compound  space group  method  result
C<sub>20</sub>H<sub>24</sub>N<sub>2</sub>O<sub>6</sub>  P-1, No. 2  r2SCAN + SOC  magnitude of the valence-band spin splitting 0.00 meV; linear-in-k valence-band spin-splitting parameter 0.00 eV Å; conduction-band spin splitting Δ<sub>c</sub> 0.00 meV; coefficient α of the linear-in-k spin splitting in the conduction band 0.00 eV Å
BiSr<sub>3</sub>Na<sub>3</sub>Sb<sub>2</sub>  P-62m, No. 189  r2SCAN + SOC  magnitude of the valence-band spin splitting 0.00 meV; conduction-band spin splitting Δ<sub>c</sub> 0.00 meV